DFT results

At the r2SCAN meta-GGA level, an O–Hf defect pair (O_i–Hf_Si) in α-quartz SiO2 (charge -2, C1 symmetry, atom: the defect's O, with 1 Si and 1 Hf as neighbours) shows a single-atom (Einstein) wavenumber (stiffest axis, with all other atoms held) of 789 cm-1, a single-atom (Einstein) wavenumber (middle axis, with all other atoms held) of 457 cm-1 and a single-atom (Einstein) wavenumber (softest axis, with all other atoms held) of 272 cm-1.
According to PBEsol at r2SCAN's lattice, a Si–B defect pair (Si_C–B_C) in 4H-SiC [P63mc, #186] (4H polytype, charge +1, C1 symmetry, atom: the defect's B, with 4 Si as neighbours) has a single-atom (Einstein) wavenumber (stiffest axis, with all other atoms held) of 784 cm-1.
At the r2SCAN meta-GGA level, a Li–Si defect pair (Li_i–Si_Hf) in monoclinic HfO2 (charge -1, C1 symmetry, atom: the defect's Si, with 3 O and 1 Li as neighbours) shows a single-atom (Einstein) wavenumber (stiffest axis, with all other atoms held) of 552 cm-1, a single-atom (Einstein) wavenumber (middle axis, with all other atoms held) of 482 cm-1 and a single-atom (Einstein) wavenumber (softest axis, with all other atoms held) of 412 cm-1.
At the r2SCAN meta-GGA level, N on Si's site next to S on Si's site in diamond cubic Si [Fd-3m] (charge +1, C3v symmetry, atom: the defect's N, with 3 Si as neighbours) shows a single-atom (Einstein) wavenumber (stiffest axis, with all other atoms held) of 616 cm-1, a single-atom (Einstein) wavenumber (middle axis, with all other atoms held) of 611 cm-1 and a single-atom (Einstein) wavenumber (softest axis, with all other atoms held) of 350 cm-1.
According to RPBE at r2SCAN's lattice, substitutional O on the N site in β-Si3N4 (charge +1, C3h symmetry, atom: the defect's O, with 3 Si as neighbours) has a single-atom (Einstein) wavenumber (stiffest axis, with all other atoms held) of 605 cm-1.